DFT results

When an In atom (neighbours O at 2.07, 2.16, 2.18, 2.20 and 2.52 Å; H at 1.86 Å; nearest metal Ga at 3.01 Å; 1.86 Å from the defect) at an O vacancy holding one H (charge -1; as H on metal; the missing O was bonded to 3 In; nearest metals In at 1.9 Å, In at 2.0 Å, In at 2.2 Å, Zn at 3.0 Å and In at 3.1 Å) in amorphous InGaZnO4 is calculated with r²SCAN (remark: such values missed their lab check, which had only other elements; a learned potential made the glass; it may ionize in a larger cell; metals trap two of the electrons, and in HSE06 such forms are almost never as stable as charge +1; the sign means little, as η is near 1), the quadrupole coupling C_Q of ¹¹⁵In is -271 MHz and the field-gradient asymmetry η is 0.96.